Crystal & Case & Method & Remark & Energy of mixing from HfSeS and HfTeS as such sheets [meV/atom] \\
\hline
Hf$_{3}$TeSe$_{2}$S$_{3}$ & nanosheet & HSEsol & doubtful: it includes the strain energy of another functional's geometry & 0.565 \\